At the DD-r2SCAN level, the P–Bi complex (P_Ge–Bi_Ge) in germanium (overall spin moment 0 μB when the defect charge is +2, 1 μB when it is +1) (remark: one charge is never the lowest (negative U); the pair isn't bound at some charges) shows a (2+/+) thermodynamic transition level above the valence band edge of 0.23 eV and a (2+/+) thermodynamic transition level below the conduction band edge of 0.48 eV.
At the DD-r2SCAN level, the vacancy–O complex (V_N–O_N) in β-silicon nitride (on N bonded to 3 Si at 1.73 Å on average and N bonded to 3 Si at 1.74 Å on average, magnetization 1 μB per cell at charge -1 and 0 μB per cell at charge -2) shows a (−/2−) thermodynamic transition level above the valence band edge of 4.88 eV and a (−/2−) thermodynamic transition level below the conduction band edge of 2.07 eV.